Calculated properties

PBEsol predicts that MgPb2 [P-6m2] has a lattice parameter a of 3.454 Å and a cell parameter along the c axis of 15.90 Å.

HSE06@PBE predicts that the (10-10) surface plane of wurtzite gallium(III) phosphide [No. 186] (6.6 Å thick film) has an electron affinity (EA) of 3.6 eV. Experimentally, GaP (F-43m) has an electron affinity of 4 eV (300 K).